DFT (PBE) gives the (100) facet of ZrPtGe$_2$ (zirconium platinum germanide) [Pmn2$_1$] (8.2 Å slab) a density of states N(E) averaged over approximately E$_F$ ± 0.2 eV of 0.533 states/eV per atom.

DFT (PBEsol) predicts that the (10$\bar{1}$0) facet of LiAg intermetallic [R$\bar{3}$m] (5.1 Å slab) has a density of states N(E) averaged over approximately E$_F$ ± 0.2 eV of 0.361 states/eV per atom.